We ran DFT (r2SCAN) on ScMg2Pt3 in P4/mmm and found that its bulk modulus is 139 GPa.
When PtPd4MgSb in P4/mmm is calculated with DFT (r2SCAN), the bulk modulus is 149 GPa.